Calculated properties

TiAuIn2 in P4/mmm, Ga substituting for In, 1 in 16 / PBEsol / substitution energy -0.22 eV
vanadium molybdenum chromium oxide (VMo2CrO6) in R3, W_Cr, substitution level 1/4 / PBEsol / substitution energy 0.44 eV
yttrium scandium nitride (YSc6N7) in Immm, As_N (site 4 of 4), substitution level 1/14 / HSE06 / substitution energy 3.97 eV
La6S2SbTe3 in C2/m, P_S, substitution level 1/6 / PBEsol / substitution energy 0.96 eV
indium gallium arsenide (InGa6As7) in Imm2, Si_As (site 4 of 4), substitution level 1/14 / PBEsol / substitution energy 1.24 eV
intermetallic Ca3Pt3Cu in Cmcm, Zn_Cu, substitution level 1/6 / PBEsol / substitution energy -0.67 eV
CsCl-type RuV, Re_V, substitution level 1/16 / rev-vdW-DF2 (remark: doubtful: it includes the strain energy of another functional's geometry) / substitution energy 0.89 eV
intermetallic Nb6RhAu in Pm-3, Hf_Nb, substitution level 1/24 / optB88-vdW (remark: doubtful: it includes the strain energy of another functional's geometry) / substitution energy -0.40 eV
CaPtGa5 in P4/mmm, Al substituting for Ga (12-fold site), 1 in 20 / HSE06 (remark: doubtful: it includes the strain energy of another functional's geometry) / substitution energy 0.08 eV
AuPSe4 in P-1, Bi_Se (site 3 of 4), substitution level 1/24 / PET-OMat-S+D3(BJ) (machine-learned potential) / substitution energy 0.34 eV
AsGa2In4P5 in Cm, Ge_P (site 2 of 5), substitution level 1/15 / r2SCAN / substitution energy 1.74 eV
ordered ZnS0.25Se0.75 in I-42m, Br_Se (site 2 of 2), substitution level 1/12 / HSE06 (remark: doubtful: it includes the strain energy of another functional's geometry) / substitution energy 1.98 eV